Simulation summary

Si2N2O (space group Cmc21), Al on Si's site next to a vacancy of N, charge -1, spin 1/2, about C1 symmetry, nucleus: Si with 1 O at 1.63 Å and 3 N at 1.70 to 1.73 Å, 2.95 Å from the atom with the most spin
functional: PBEsol on HSE06 geometries
remark: the isotropic part lacks core polarization
isotropic HFCC of ²⁹Si: -32.4 MHz
²⁹Si anisotropic hyperfine parameter b (with A∥ = a + 2b): -2.13 MHz

quartz (silicon(IV) oxide) (space group P3₂21), Zn_Si center, charge -1, spin 1/2, about C2 symmetry, nucleus: Si with 4 O at 1.58 to 1.63 Å, 1.58 Å from the atom with the most spin, mean of 2 alike
functional: r²SCAN on HSE06 geometries
remark: the isotropic part lacks core polarization
isotropic HFCC of ²⁹Si: 10.9 MHz
²⁹Si anisotropic hyperfine parameter b (with A∥ = a + 2b): -0.65 MHz

β-trisilicon tetranitride, C_Si center, charge +1, spin 1/2, about Cs symmetry, nucleus: Si with 4 N at 1.73 to 1.75 Å, 3.34 Å from the atom with the most spin, mean of 2 alike
functional: r²SCAN on HSE06 geometries
remark: the isotropic part lacks core polarization
isotropic HFCC of ²⁹Si: 3.04 MHz
²⁹Si anisotropic hyperfine parameter b (with A∥ = a + 2b): -0.53 MHz

diamond cubic Si (space group Fd-3m), vacancy of Si next to interstitial O, charge +1, spin 1/2, about C2v symmetry, nucleus: Si with 4 Si at 2.35 Å, 3.86 Å from the atom with the most spin, mean of 2 alike
functional: PBEsol on HSE06 geometries
remark: another electronic state than HSE06's; the isotropic part lacks core polarization
isotropic HFCC of ²⁹Si: -1.82 MHz
²⁹Si anisotropic hyperfine parameter b (with A∥ = a + 2b): 0.16 MHz

4H-carborundum, Cl_C center, 4H polytype, charge 0, spin 1/2, on the hexagonal site of C, about Cs symmetry, nucleus: Si with 4 C at 1.88 to 1.91 Å and 1 Si at 2.64 Å, 2.64 Å from the atom with the most spin, mean of 2 alike
functional: r²SCAN on HSE06 geometries
remark: the isotropic part lacks core polarization
isotropic HFCC of ²⁹Si: -19.2 MHz
²⁹Si anisotropic hyperfine parameter b (with A∥ = a + 2b): -1.04 MHz

zincblende Si₀.₅Ge₀.₅ (space group F-43m), Hᵢ center, an ordered alloy, charge 0, spin 1/2, about C3v symmetry, nucleus: Si with 1 H at 1.58 Å and 4 Ge at 2.39 to 2.75 Å, 2.75 Å from the atom with the most spin
functional: PBEsol on HSE06 geometries
remark: this charge is never the stable one; probably depends on the cell's size; sensitive to the k-mesh; rough, as it's sensitive to the k-mesh; the isotropic part lacks core polarization
isotropic HFCC of ²⁹Si: -6.15 MHz
²⁹Si anisotropic hyperfine parameter b (with A∥ = a + 2b): -0.32 MHz

hafnium(IV) silicate (space group I4₁/amd), Hᵢ–Hᵢ, charge -1, spin 1/2, about C2 symmetry, nucleus: Si with 4 O at 1.63 to 1.64 Å, 2.22 Å from the atom with the most spin, mean of 2 alike
functional: hybrid DFT (HSE06)
remark: this charge is never the stable one; the isotropic part lacks core polarization
isotropic HFCC of ²⁹Si: 8.04 MHz
²⁹Si anisotropic hyperfine parameter b (with A∥ = a + 2b): -0.93 MHz